DFT results

With r2SCAN+rVV10, we obtain for AsO2 (No. 62) a heat of formation of -1.2 eV/atom. Experimentally, As2O4 (phase not stated) has a formation enthalpy of -189.7 kcal/mol (298 K).
Calculations on Al7Ta16AsO48 (No. 69) with r2SCAN meta-GGA yield a heat of formation of -3.0 eV/atom.